{"formula": "Ba2NiAs3", "sg": "Fmmm", "xc": "r2SCAN+rVV10", "g(EF) [per eV per atom]": 0.63}
{"formula": "La3Ir7Cu2", "sg": "R-3m", "case": "193Ir Mössbauer parameters", "xc": "r2SCAN", "mean isomer shift δ with respect to metallic iridium [mm/s]": 1.04}
{"formula": "CeNiBr6", "sg": "P-31m", "xc": "HSE06", "maximum absolute local magnetic moment on Ni (atomic-sphere integration) [Bohr magnetons]": 1.63}
{"formula": "C19H12ClN3O", "sg": "P-1", "xc": "r2SCAN+rVV10", "ΔHf [eV per atom]": -0.02}
{"formula": "BaCu2GeSeS3", "sg": "P1", "xc": "r2SCAN", "electron occupation of the 4p subshell per germanium atom": 2.2, "electron occupation of the 4p subshell per selenium atom": 4.8, "mean energy of the filled selenium 4p states measured from the valence band edge [eV]": -3.39, "electron occupation of the 3p subshell per sulfur atom": 4.9, "mean energy of the filled sulfur 3p states measured from the valence band edge [eV]": -3.75}
{"formula": "Ti4CrPd3", "sg": "P4/mmm", "xc": "r2SCAN", "electron occupation of the 3d subshell per titanium atom": 2.8, "centroid of the occupied Ti 3d PDOS (EF = 0) [eV]": -1.84, "electron occupation of the 3d subshell per chromium atom": 5.2, "centroid of the occupied Cr 3d PDOS (EF = 0) [eV]": -1.78, "electron occupation of the 4d subshell per palladium atom": 9.2, "centroid of the occupied Pd 4d PDOS (EF = 0) [eV]": -3.86}
{"formula": "La2MgSn2", "sg": "P4/mbm", "xc": "r2SCAN", "avg. Im ε_inter for λ from 800 to 2500 nm": 18}
{"formula": "SnNTe", "sg": "P2_1/c", "xc": "r2SCAN+rVV10", "electron occupation of the 5s subshell per tellurium atom": 1.8, "mean energy of the filled tellurium 5s states measured from the valence band edge [eV]": -11.43, "electron occupation of the 5p subshell per tellurium atom": 4.3, "mean energy of the filled tellurium 5p states measured from the valence band edge [eV]": -2.89}
{"formula": "Mn3CoAs2", "sg": "P-4m2", "xc": "r2SCAN", "electron occupation of the 4p subshell per arsenic atom": 4.2, "centroid of the occupied As 4p PDOS (EF = 0) [eV]": -4.70}
{"formula": "Ag3Zn", "sg": "C2/m", "xc": "r2SCAN", "real part of the dielectric constant at a wavelength of 633 nm": -19, "imaginary part of the relative permittivity at 633 nm": 3.6}
{"formula": "Ba3CdTi2O8", "sg": "P-3m1", "xc": "r2SCAN", "electron occupation of the 2p subshell per oxygen atom": 5.1, "mean energy of the filled oxygen 2p states measured from the valence band edge [eV]": -1.21}
{"formula": "MnFe2Co", "sg": "I4/mmm", "xc": "r2SCAN", "ρλ figure of merit along the worst transport axis [×10⁻¹⁶ Ω m²]": 12.1, "spin polarization of the current [%]": -8}